Computed values

| compound | space group | functional | shear modulus (Hill average) [GPa] | Young's modulus (Hill average) [GPa] | elastic constant C11 [GPa] | elastic constant C12 [GPa] | elastic constant C13 [GPa] | elastic constant C33 [GPa] |
|---|---|---|---|---|---|---|---|---|
| Cd2Mg2S3Te | R3m, rhombohedral | MACE-MPA-0+D3(BJ) (machine-learned potential) | 12.15 | 33.66 | 70.35 | 38.54 | 35.11 | 82.70 |
| AlAs2Ga2Sb | P3m1, trigonal | GAM | 33.22 | 80.93 | 94.67 | 29.47 | 17.22 | 113.5 |